First-principles data

formula  space group  case  functional  result
CaIn5O8  F-43m  V_Ca×, 56-atom cell  AM05  electronic density of states near the Fermi level (within about 0.4 eV) 0.042 states/eV per atom
Ni3Pt  P63/mmc  -  EAM (force field)  isotropic shear modulus μ (Hill approximation) 63.51 GPa; isotropic Young's modulus in the Voigt–Reuss–Hill (VRH) scheme 172.5 GPa; C11 303.6 GPa; C12 185.6 GPa; C13 135.0 GPa; C33 311.2 GPa